First-principles data

Calculations on the (101) surface of NaPtCu (space group Imma) (slab: large) with learned potential, on a structure that it relaxed and DFT didn't yield a MLIP adsorption energy of CO at the MLIP-relaxed geometry, without DFT relaxation of -1.70 eV. With learned potential, on a structure that it relaxed and DFT didn't, we obtain for rhombohedral Zr3N2 (11-23) (space group R-3c) a MLIP adsorption energy of CO at the MLIP-relaxed geometry, without DFT relaxation of -3.16 eV. Calculations on orthorhombic AgZnAl (100) (space group Amm2) with learned potential, on a structure that it relaxed and DFT didn't yield a MLIP adsorption energy of CO at the MLIP-relaxed geometry, without DFT relaxation of -0.13 eV. With learned potential, on a structure that it relaxed and DFT didn't, we obtain for rhombohedral Ta2V3Os (0001) (space group R-3m) a MLIP adsorption energy of CO at the MLIP-relaxed geometry, without DFT relaxation of -2.85 eV. With learned potential, on a structure that it relaxed and DFT didn't, we obtain for the (100) surface of Ta2BeB (space group P21/m) a MLIP adsorption energy of CO at the MLIP-relaxed geometry, without DFT relaxation of -3.97 eV. With learned potential, on a structure that it relaxed and DFT didn't, we obtain for cubic Ti2NbZn (110) (space group Fm-3m) a MLIP adsorption energy of CO at the MLIP-relaxed geometry, without DFT relaxation of -2.54 eV. With learned potential, on a structure that it relaxed and DFT didn't, we obtain for orthorhombic SmNiSi3 (131) (space group Cmmm) a MLIP adsorption energy of CO at the MLIP-relaxed geometry, without DFT relaxation of -1.45 eV. Calculations on the (112) surface of Zr2Cd3In3 (space group Pmmm) with learned potential, on a structure that it relaxed and DFT didn't yield a MLIP adsorption energy of CO at the MLIP-relaxed geometry, without DFT relaxation of -1.36 eV. With learned potential, on a structure that it relaxed and DFT didn't, we obtain for the (111) surface of IrSn2 (space group Fm-3m) a MLIP adsorption energy of CO at the MLIP-relaxed geometry, without DFT relaxation of -1.12 eV. Calculations on orthorhombic NbPt2Cu (001) (space group Pmmn) with learned potential, on a structure that it relaxed and DFT didn't yield a MLIP adsorption energy of CO at the MLIP-relaxed geometry, without DFT relaxation of -1.213 eV. With learned potential, on a structure that it relaxed and DFT didn't, we obtain for trigonal Sc2HfN3 (10-12) (space group P-3m1) a MLIP adsorption energy of CO at the MLIP-relaxed geometry, without DFT relaxation of -0.52 eV. Calculations on orthorhombic Ta2Ni3Ru3 (001) (space group Pmmm) with learned potential, on a structure that it relaxed and DFT didn't yield a MLIP adsorption energy of CO at the MLIP-relaxed geometry, without DFT relaxation of -1.93 eV.